Calculated properties

## Ag3In (10-10) surface (P63/mmc), 10.2 Å thick film
PET-OMat-S (machine-learned potential) results
surface energy: 0.61 J m-2